potassium tungstate [No. 2], point defect Ta_W, 1 in 4
functional: DFT-r2SCAN
net spin magnetisation per cell: 1 Bohr magnetons
largest on-site spin moment: 0.551 Bohr magnetons

KAuCl4 [P21/c], neutral Au interstitial, 24-atom cell
functional: DFT-PBE
remark: doubtful
net spin magnetisation per cell: 0.998 Bohr magnetons
largest on-site spin moment: 0.391 Bohr magnetons

stishovite (silica) [No. 136], point defect Bi_Si, 1 in 8
functional: DFT-PBE
remark: doubtful
net spin magnetisation per cell: 0.498 Bohr magnetons
largest on-site spin moment: 0.132 Bohr magnetons

ZrS3 [P21/m], V substituting for Zr, under +2% of biaxial strain in the (001) plane, 25% V
functional: DFT-r2SCAN
net spin magnetisation per cell: 1 Bohr magnetons
largest on-site spin moment: 1.358 Bohr magnetons

Mg2Zn3O5 [No. 160], point defect N_O (site 4 of 5), 20% N
functional: DFT-PBE
net spin magnetisation per cell: 0.952 Bohr magnetons
largest on-site spin moment: 0.603 Bohr magnetons

Pb2ZrTiO6 [Pm], neutral H interstitial, 30-atom cell
functional: DFT-PBEsol
remark: doubtful
net spin magnetisation per cell: 0.333 Bohr magnetons
largest on-site spin moment: 0.137 Bohr magnetons

Hg2SSe [P3m1], Sb substituting for Se (site 2 of 3), 1 in 9
functional: DFT-PBE
remark: doubtful: the moment doesn't fit the electron count, so bands are partly filled on this k-mesh
net spin magnetisation per cell: 0.683 Bohr magnetons
largest on-site spin moment: 0.097 Bohr magnetons

ZrSiC2 [No. 160], point defect Vac_Si (q = 0), 28-atom cell
functional: DFT (LDA)
net spin magnetisation per cell: 0.014 Bohr magnetons
largest on-site spin moment: 0.002 Bohr magnetons